Relaxed structures from a DFT study of Cl on O's site in a stack of amorphous Al2O3 between Ru(0001) electrodes

They can include metastable forms and reference structures, such as a clean host or a free molecule. Learned potentials proposed many of the starting structures, and made any amorphous part.

A periodic cell (Al56ClO83Ru75), relaxed in HSE06:
215
Lattice="9.7515 0 0 0.3751 9.7442 0 0.039 -0.5959 27.3026" pbc="T T T"
Ru 6.611 3.574 0.019
Ru 4.683 5.465 0.042
Ru 1.003 9.422 0.013
Ru 3.261 0.358 0.11
Ru 5.887 0.964 0.132
Ru 8.483 1.639 0.094
Ru 1.388 2.292 0.119
Ru 3.919 2.895 0.103
Ru 9.261 4.198 0.073
Ru 2.066 4.956 0.112
Ru 7.42 6.206 0.059
Ru 10.002 6.761 0.105
Ru 2.885 7.496 0.088
Ru 5.426 8.182 0.114
Ru 8.14 8.822 0.05
Ru 7.374 0.556 2.124
Ru 0.225 1.199 2.107
Ru 5.479 2.538 2.13
Ru 8.098 3.161 2.09
Ru 3.604 4.448 2.148
Ru 6.24 5.108 2.076
Ru 8.862 5.752 2.134
Ru 1.73 6.427 2.125
Ru 4.347 7.035 2.11
Ru 6.99 7.712 2.099
Ru 9.61 8.351 2.105
Ru 2.477 9.021 2.104
Ru 5.11 9.649 2.118
Ru 2.865 1.874 2.183
Ru 0.95 3.802 2.177
Ru 3.219 0.351 4.247
Ru 8.493 1.662 4.245
Ru 6.602 3.612 4.248
Ru 2.095 4.904 4.243
Ru 4.758 5.56 4.229
Ru 7.351 6.201 4.243
Ru 9.967 6.854 4.235
Ru 2.87 7.521 4.226
Ru 5.478 8.146 4.229
Ru 8.121 8.807 4.242
Ru 5.87 1.029 4.254
Ru 1.362 2.29 4.274
Ru 4.002 2.946 4.253
Ru 9.213 4.248 4.263
Ru 0.978 9.457 4.263
Ru 4.728 -0.074 6.333
Ru 1.714 6.44 6.313
Ru 7.351 0.599 6.37
Ru 0.21 1.235 6.407
Ru 2.848 1.863 6.395
Ru 5.509 2.52 6.373
Ru 8.095 3.176 6.433
Ru 0.955 3.814 6.372
Ru 3.603 4.479 6.355
Ru 6.238 5.113 6.381
Ru 8.844 5.773 6.399
Ru 4.353 7.063 6.366
Ru 6.965 7.722 6.357
Ru 9.605 8.366 6.357
Ru 2.477 9.035 6.393
Ru 3.276 0.352 8.421
Ru 5.787 0.947 8.403
Ru 1.369 2.291 8.423
Ru 3.96 3.01 8.36
Ru 2.133 4.949 8.357
Ru 4.681 5.547 8.372
Ru 7.383 6.19 8.405
Ru 9.942 6.859 8.405
Ru 2.842 7.461 8.37
Ru 5.426 8.229 8.405
Ru 8.17 8.782 8.376
Ru 0.962 9.457 8.395
Ru 8.487 1.595 8.468
Ru 6.546 3.645 8.499
Ru 9.255 4.334 8.473
O 4.738 -0.017 10.005
O 8.585 1.357 10.554
O 6.26 3.626 10.595
Al 2.679 4.107 10.588
Al 8.167 7.731 10.77
O 9.157 4.476 10.964
Al 7.377 4.87 11
Al 9.577 2.704 11.072
O 1.58 2.704 11.185
O 6.838 6.542 11.172
O 7.178 8.965 11.687
Al 5.089 0.192 11.78
O 2.084 5.338 11.82
O 3.911 3.578 11.882
Al 7.79 0.772 12.031
Al 0.355 5.615 12.045
O 9.288 7.176 12.124
O 6.2 1.537 12.327
Al 5.678 3.238 12.327
O 3.596 0.932 12.459
Al 2.559 2.292 12.603
Al 5.986 7.311 12.577
O 9.083 2.356 12.772
O 7.169 4.356 12.788
O 4.914 5.878 12.952
Al 3.329 4.946 13.131
O 4.994 8.671 13.065
O 8.8 -0.111 13.224
O 9.742 4.885 13.644
O 1.682 1.245 13.929
O 2.616 3.464 13.937
Al 8.438 3.634 13.943
Al 8.764 8.046 13.938
Al 3.277 -0.028 13.983
O 7.172 7.027 13.979
Al 9.674 1.115 14.158
Al 6.145 5.297 14.192
O 5.387 3.599 14.265
O 2.571 5.871 14.458
Al 0.862 5.725 14.94
O 0.323 7.396 14.973
O 2.876 8.494 14.985
O 8.46 2.151 15.065
Al 2.584 2.392 15.312
O 7.436 4.503 15.291
O 3.752 1.043 15.424
Al 3.585 6.936 15.419
O 7.785 8.982 15.429
O 5.288 6.458 15.461
O 0.092 0.225 15.775
Al 6.629 7.678 15.796
Al 6.024 3.287 15.973
Al 7.871 0.823 16.202
Al 1.356 8.379 16.244
O 9.884 4.925 16.309
O 6.215 1.565 16.42
O 1.329 2.595 16.548
Cl 3.89 3.794 16.686
Al 4.711 0.684 16.909
Al 8.074 4.998 16.923
O 2.559 6.875 16.858
O 5.474 8.638 16.915
O 7.565 6.711 17.096
Al 0.635 1.156 17.281
O 6.568 4.14 17.527
O 1.681 -0.165 17.701
Al 0.723 3.942 17.67
O 8.693 1.193 17.822
O 10.088 7.88 17.768
O 4.103 1.195 18.425
Al 2.965 6.123 18.376
Al 8.578 7.423 18.431
O 8.948 4.628 18.468
O 4.764 6.151 18.511
Al 5.623 7.761 18.467
O 2.013 4.671 18.744
O 0.622 2.55 18.999
Al 5.719 4.694 18.981
O 7.23 8.38 19.005
Al 1.463 8.581 19.03
Al 8.725 1.792 19.6
O 2.57 7.302 19.606
O 7.027 1.213 19.824
O 5.004 8.596 19.87
Al 3.568 1.285 20.04
O 5.064 3.451 19.965
O 9.009 6.697 20.012
Al 1.516 3.628 20.117
Al 8.553 4.976 20.188
O 6.735 5.519 20.239
Al 6.194 -0.262 20.313
O 10.087 8.955 20.306
O 2.357 0.033 20.516
O 8.003 3.293 20.62
Al 6.245 2.497 20.748
Al 3.57 8.104 20.856
O 2.692 2.674 20.974
O 4.937 0.935 21.228
O 0.474 4.573 21.199
O 9.508 1.488 21.275
Al 8.922 7.921 21.302
Al 0.881 0.103 21.688
O 7.593 9.061 21.716
Al 6.262 6.087 21.87
O 4.787 7.109 21.903
Al 8.443 2.417 22.363
O 7.911 6.598 22.396
O 2.494 8.061 22.356
O 6.601 2.435 22.496
Al 2.656 2.599 22.756
O 9.852 8.653 22.755
Al 4.957 0.776 23.025
Al 0.551 4.681 22.977
O 1.706 1.155 23.073
O 5.909 4.969 23.18
Al 7.918 -0.252 23.442
O 4.236 2.338 23.455
O 8.993 3.687 23.508
O 2.114 4.082 23.536
Al 4.075 7.615 23.475
O 3.761 -0.346 23.758
O 8.615 1.309 23.826
Al 5.678 3.33 23.828
O 0.354 6.212 23.81
Al 1.416 7.646 23.756
O 6.236 0.175 23.99
Al 8.409 6.595 24.109
O 2.894 6.615 24.356
Al 2.279 0.317 24.538
O 5.543 7.328 24.497
O 8.175 8.212 24.755
Al 5.871 5.662 24.932
Al 8.478 2.663 25.03
Al 2.82 4.974 25.055
O 1.532 8.839 25.057
O 6.734 2.975 25.181
O 4.56 4.496 25.164
O 7.583 5.61 25.25
Al 6.452 8.696 25.251
O 2.795 1.263 25.91

A periodic cell (Al56O84Ru75), relaxed in HSE06:
215
Lattice="9.7515 0 0 0.3751 9.7442 0 0.039 -0.5959 27.3026" pbc="T T T"
Ru 6.683 3.616 0
Ru 9.336 4.242 0.047
Ru 4.759 5.521 0.024
Ru 7.489 6.253 0.048
Ru 8.21 8.876 0.01
Ru 3.336 0.406 0.086
Ru 5.949 1.014 0.116
Ru 8.555 1.686 0.071
Ru 1.463 2.34 0.093
Ru 3.998 2.938 0.087
Ru 2.132 5.008 0.081
Ru 0.32 6.805 0.08
Ru 2.963 7.542 0.064
Ru 5.497 8.218 0.094
Ru 7.439 0.597 2.099
Ru 0.297 1.241 2.082
Ru 5.546 2.577 2.11
Ru 8.173 3.2 2.066
Ru 3.668 4.491 2.121
Ru 6.305 5.153 2.052
Ru 8.934 5.794 2.105
Ru 1.801 6.461 2.097
Ru 4.42 7.079 2.093
Ru 7.057 7.754 2.082
Ru 9.68 8.391 2.074
Ru 2.541 9.058 2.082
Ru 5.177 9.694 2.099
Ru 2.928 1.916 2.156
Ru 1.024 3.841 2.152
Ru 3.279 0.392 4.213
Ru 5.934 1.054 4.217
Ru 8.556 1.691 4.208
Ru 4.052 2.989 4.226
Ru 6.677 3.64 4.198
Ru 9.282 4.292 4.226
Ru 2.167 4.934 4.222
Ru 4.807 5.598 4.204
Ru 7.423 6.242 4.217
Ru 0.276 6.888 4.213
Ru 2.929 7.553 4.199
Ru 5.543 8.181 4.207
Ru 8.186 8.84 4.207
Ru 1.044 9.491 4.228
Ru 1.431 2.327 4.254
Ru 4.776 -0.039 6.288
Ru 7.405 0.626 6.335
Ru 5.568 2.548 6.321
Ru 3.654 4.516 6.333
Ru 6.291 5.14 6.295
Ru 8.919 5.794 6.35
Ru 1.775 6.459 6.303
Ru 0.274 1.257 6.37
Ru 2.907 1.899 6.389
Ru 8.181 3.201 6.358
Ru 1.018 3.855 6.369
Ru 4.409 7.094 6.354
Ru 7.026 7.738 6.356
Ru 9.673 8.396 6.351
Ru 2.529 9.06 6.359
Ru 4.07 3.026 8.345
Ru 6.619 3.66 8.334
Ru 4.791 5.6 8.348
Ru 7.42 6.259 8.348
Ru 2.888 7.491 8.347
Ru 8.174 8.813 8.332
Ru 3.307 0.362 8.381
Ru 5.826 0.978 8.36
Ru 8.546 1.62 8.415
Ru 1.42 2.325 8.423
Ru 9.286 4.33 8.435
Ru 2.189 4.959 8.358
Ru 10.009 6.877 8.384
Ru 5.495 8.231 8.382
Ru 1.041 9.476 8.363
O 4.673 -0.026 9.922
O 6.04 3.608 10.182
O 8.612 1.183 10.487
Al 2.551 4.074 10.625
Al 7.745 7.302 10.752
O 1.507 2.535 11.001
O 8.843 4.245 10.966
Al 9.479 2.565 11.094
Al 7.016 4.534 11.259
O 7.132 8.851 11.318
O 6.514 6.216 11.583
O 9.191 6.939 11.645
Al 5.122 -0.003 11.676
O 3.822 3.633 11.838
Al 7.761 0.479 11.883
O 1.788 5.085 11.932
Al 9.818 5.407 12.006
O 6.243 1.298 12.253
O 3.879 1.158 12.538
Al 2.313 1.948 12.49
Al 5.209 2.71 12.654
O 9.121 2.2 12.793
O 6.77 3.723 12.805
O 4.839 8.561 12.875
Al 5.629 6.947 12.957
Al 3.045 4.623 13.232
O 1.561 0.544 13.259
O 8.958 9.427 13.252
O 4.216 6.016 13.427
O 9.324 4.783 13.632
Al 3.156 -0.195 13.85
O 2.242 3.02 13.875
Al 9.674 0.895 14.001
Al 8.128 3.385 13.985
O 6.972 7.249 14.153
O 4.647 3.39 14.264
Al 8.546 8.14 14.36
O 2.26 5.335 14.732
O 2.886 8.228 14.85
Al 0.53 5.484 14.929
O 9.935 7.214 15.02
O 8.415 1.891 15.054
Al 3.484 6.589 15.132
O 3.683 0.881 15.361
Al 3.222 2.659 15.363
O 7.228 4.261 15.388
Al 5.467 4.394 15.492
O 0.356 0.061 15.575
O 5.138 6.138 15.759
O 7.76 8.943 15.774
Al 6.494 7.478 15.885
Al 1.443 8.169 16.147
Al 7.75 0.853 16.357
O 9.721 4.605 16.352
O 1.744 2.537 16.574
O 4.331 3.51 16.64
Al 4.537 0.422 16.847
O 2.598 6.793 16.781
O 6.107 1.356 16.867
Al 0.833 1.051 16.956
Al 7.968 4.813 16.953
O 5.363 8.47 16.954
O 7.433 6.563 17.11
Al 1.021 3.848 17.548
O 1.777 -0.235 17.664
O 8.945 1.231 17.728
O 10.085 7.773 17.739
O 6.605 4.005 17.843
Al 5.355 2.667 17.858
Al 3.063 6.207 18.325
O 4.122 1.375 18.358
O 8.834 5.128 18.545
Al 8.663 7.041 18.457
Al 5.74 7.722 18.509
O 2.185 4.706 18.675
O 4.836 6.163 18.668
Al 1.404 8.536 18.93
O 0.584 2.849 19.003
O 7.359 8.212 19.056
Al 5.88 4.861 19.198
Al 8.884 1.835 19.535
O 2.644 7.397 19.554
O 7.137 1.245 19.676
O 5.201 3.309 19.704
O 5.093 8.752 19.779
Al 3.658 1.387 20.07
Al 1.591 3.786 20.106
Al 6.356 -0.262 20.235
O 9.179 6.769 20.215
Al 8.652 5.063 20.312
O 0.458 9.082 20.286
O 6.807 5.565 20.478
O 2.512 0.172 20.582
O 8.07 3.337 20.56
Al 6.393 2.473 20.738
Al 3.64 8.228 20.796
O 2.803 2.823 20.938
O 5.088 1.058 21.171
O 9.619 1.589 21.243
O 0.559 4.645 21.245
Al 9.037 8.072 21.333
Al 0.997 0.198 21.675
O 7.709 9.222 21.689
O 4.867 7.269 21.848
Al 6.347 6.284 22.034
O 2.553 8.156 22.316
Al 8.555 2.497 22.358
O 6.701 2.539 22.476
O 7.967 6.807 22.515
Al 2.736 2.709 22.739
O 9.944 8.779 22.77
Al 5.062 0.874 22.988
Al 0.632 4.783 23.021
O 1.783 1.275 23.058
O 5.952 5.073 23.211
O 4.33 2.437 23.393
Al 4.143 7.734 23.427
Al 8.012 -0.155 23.476
O 9.059 3.787 23.494
O 2.2 4.179 23.536
O 3.84 -0.231 23.701
Al 1.507 7.739 23.741
O 8.709 1.409 23.82
Al 5.749 3.437 23.842
O 0.433 6.317 23.842
O 6.32 0.251 23.964
Al 8.498 6.717 24.194
O 2.992 6.7 24.305
O 5.647 7.427 24.388
Al 2.365 0.421 24.513
O 8.266 8.338 24.832
Al 8.556 2.766 25.029
Al 5.906 5.786 24.983
O 1.639 8.928 25.034
Al 2.906 5.074 25.052
O 6.807 3.024 25.165
O 4.63 4.551 25.153
Al 6.49 8.788 25.245
O 7.633 5.685 25.252
O 2.885 1.352 25.881
Ru 1.122 8.874 27.293
